{"formula": "an isolated pair of neutral F and Kr atoms", "case": "lowest electronic state found, relative to the separate atoms", "xc": "scalar-relativistic LDA", "remark": "not checked against measurements", "energy relative to the separated atoms at R = 0.15 Å [eV]": 10725.8, "energy relative to the separated atoms at R = 0.2 Å [eV]": 6237.6, "energy relative to the separated atoms at R = 0.25 Å [eV]": 3988.2, "energy relative to the separated atoms at R = 0.3 Å [eV]": 2626.4, "energy relative to the separated atoms at R = 0.35 Å [eV]": 1786.2, "energy relative to the separated atoms at R = 0.4 Å [eV]": 1253.7}
{"formula": "polar o-Hf0.5Zr0.5O2 with 6.25% of the cations replaced by Ce", "case": "film orientation (111), -3% biaxial strain, single quasi-random Hf15Zr15Ce2O64 supercell, lowest unconstrained path located for switching 32 formula units", "xc": "r2SCAN", "remark": "not checked against measurements; the path passes a structure below both polar states", "transition-state energy for polarization switching, relative to the initial polar state [meV per formula unit]": 7.9}
{"formula": "amorphous In-Ga-Zn-O (In:Ga:Zn = 4:1:1)", "case": "O atom (bonded to 2 In and 1 Ga; to 3 In and 1 Ga without the defect; 3.33 Å from the defect) at interstitial H (charge +1; as a hydroxyl; nearest metals Zn at 2.2 Å, Zn at 2.3 Å, In at 2.7 Å, In at 2.7 Å and In at 2.8 Å)", "xc": "LAK on r2SCAN geometries", "remark": "such values missed their lab check; a learned potential made the glass; includes a lasting rearrangement of the glass", "NQCC C_Q for ¹⁷O [MHz]": -3.44}
{"formula": "solid Pt(C8H5F3NO)2 (C8H5F3NO has SMILES [O-]C(=Cc1ccccn1)C(F)(F)F)", "case": "molecular crystal, space group P-1, Z = 2 in the primitive cell", "xc": "r2SCAN-D4//rev-vdW-DF2", "remark": "the same calculation in rev-vdW-DF2 missed its lab check on differences between like compounds", "energy of sublimation in the static-lattice approximation [kJ mol⁻¹]": 143.3, "estimated sublimation enthalpy ΔH_sub at 298 K (static ΔE_sub − 2RT) [kJ mol⁻¹]": 138.3, "static sublimation energy (D4 dispersion term only) [kJ mol⁻¹]": 90.5}
{"formula": "model of the native oxide film on cobalt, wurtzite CoO(0001) with bridging OH at a surface density of 5.7 nm⁻²", "case": "H2 adsorbed on a full inhibitor layer of acetylacetone (enol) (bound by Hacac + OH* → C5H7O2* + H2O; 2.8 per nm²), 10 Pa gas pressure, 1.40 nm² cell", "xc": "transition-state theory on HSE06-D3(BJ)//r2SCAN+rVV10", "remark": "r2SCAN+rVV10 missed its lab check on layers' densities and losses", "log10 of the equilibrium site occupancy (fraction of sites) by the intact molecule at 250 °C, neglecting reactions": -8.1}
{"formula": "LuHCl", "sg": "R-3m", "case": "r2SCAN structure", "xc": "HSE06 + Boltzmann transport with a constant relaxation time", "remark": "the same calculation in r2SCAN missed its lab check on Hall coefficients for a constant mean free path; without dispersion, so weakly bound layers or chains may lie too far apart; a component's sign depends on the scattering that is assumed; so anisotropic that a polycrystal's value can lie far from the mean", "normal Hall coefficient at 295 K (low field along a, negative for n-type conduction) [×10⁻¹⁰ m³/C]": -42.8, "RH (ordinary, B → 0, B ∥ c, T = 295 K, negative if electron-like) [×10⁻¹⁰ m³/C]": 70.6, "ordinary Hall effect (OHE) coefficient averaged over orientations at 295 K (weak field, negative for electrons) [×10⁻¹⁰ m³/C]": -5.03}
{"formula": "dissociation of gaseous Y(NH2)3⁻ into Y(NH2)2⁻ and NH2", "xc": "ωB97M-V//ωB97X-D3(BJ)", "remark": "not checked against measurements", "energy of dissociation at 0 K [eV]": 3.60}
{"formula": "CoCp(CO)2 adsorbed on bare monoclinic HfO2(-111)", "case": "non-dissociative adsorption, θ = 0.76 nm⁻²", "xc": "r2SCAN+rVV10", "surface preparation energy (distortion to the adsorption geometry) [eV]": 1.83, "molecular deformation energy on adsorption [eV]": 2.14, "interaction energy between the deformed adsorbate and the deformed surface [eV]": -5.59, "change in nonlocal dispersion energy on adsorption [eV]": -0.66}
{"formula": "Si(111), with one H on each top Si atom, then modified (added HF: 1.7 per nm²)", "case": "recoil ejection of SiHF2 from the surface, kick along the outward normal to the group SiHF2 as a whole, which has 1 Si-Si bond to the surface and whose Si lies 0.65 Å below the highest atom, 1.15 nm² cell at 0 K", "xc": "r2SCAN", "length of its Si-Si bond to the surface (before the kick) [Å]": 2.33, "mean Si-F bond length within the group (before the kick) [Å]": 1.60, "Si-H bond length within the group (before the kick) [Å]": 1.48, "group Bader charge q_Bader before recoil [e]": -0.25}
{"formula": "the gas-phase reaction VMe4 + NH3 → VMe3(NH2) + CH4", "xc": "PBE0-D3(BJ)", "remark": "not checked against measurements", "reaction enthalpy at 298 K [kJ mol⁻¹]": -110.4, "reaction entropy change at 298 K, 1 bar [J/(mol K)]": -3}
{"formula": "the reaction SiHF2* → SiF2* + H* on Mo(111)", "xc": "rev-vdW-DF2", "remark": "not checked against measurements", "ΔrE for separately adsorbed species [eV]": -0.12}
{"formula": "glassy InGaZnO4", "case": "O atom (bonded to 1 In, 1 Ga and 2 Zn; 2.74 Å from the defect) at an O vacancy holding one H (charge +1; as H on metal; the missing O was bonded to 2 Ga and 2 Zn; nearest metals Zn at 1.7 Å, Ga at 1.7 Å, Ga at 2.3 Å, Zn at 2.6 Å and Zn at 3.6 Å)", "xc": "r2SCAN", "remark": "not checked against measurements; a learned potential made the glass; without the cell's charged background, about 0.2 eV higher per unit of positive charge; with the core hole its sign may differ", "initial-state O 1s core-level binding energy shift relative to the O average in the defect-free film [eV]": 0.38, "initial-state chemical shift of the O 1s XPS binding energy from the same atom's defect-free value [eV]": -0.20}